Simulation summary

Tl2HgPdCl6 (C2/m, no. 12); r2SCAN+rVV10; m*_DOS (electrons): 5.1 m0; conduction-band effective DOS at 300 K: 2.9e+20 per cm³; energy of the next conduction band above the lowest one: 1.42 eV; valence-band hole effective mass: 2.0 m0; density-of-states mass m_d* for holes: 2.6 m0; effective DOS N_v (T = 300 K): 1.1e+20 per cm³